Simulation summary

HSE06 on r2SCAN+rVV10 geometries run on monolayer CuInP2S6 in the CuInP2S6-type structure, at -4% biaxial strain, relaxed from a polar start, dipole pointing up (remark: not checked against measurements) finished: out-of-plane polarization P_2D (positive upward) = 4.240 pC/m, electrostatic potential offset of the upper vacuum from the lower vacuum = 0.479 V
HSE06 on r2SCAN+rVV10 geometries run on single-layer Ga2S3 with an α-In2Se3-type structure, at -1% biaxial strain, relaxed from a polar start, fourfold metal below and sixfold above (remark: not checked against measurements) finished: out-of-plane polarization P_2D (positive upward) = -15.00 pC/m, electrostatic potential offset of the upper vacuum from the lower vacuum = -1.694 V